Si substituting for Cu at the Σ5 (310)[001] symmetric tilt grain boundary in θ-CuAl2, 1.1 solute atoms per nm² by GGA-PBEsol (remark: not checked against measurements; may include another fault beside the boundary; the solute's site lies off the boundary plane) => segregation energy from the same sort of site in bulk CuAl2 (negative if bound) at the most stable site 0.02 eV